## cubic CuPd2Zn in #225, (110) in-plane biaxial strain of -0.8%
HSE06 hybrid DFT results
electronic DOS in a window of about ±0.2 eV centered on the Fermi energy: 0.121 states/eV per atom
strain energy: 1.477 meV atom⁻¹
average in-plane stress (σxx + σyy)/2 (tensile > 0): -2.234 GPa

## Ti2C in P-31m, on the lattice of W2C
LDA (VWN) results
electronic DOS in a window of about ±0.2 eV centered on the Fermi energy: 1.081 states/eV per atom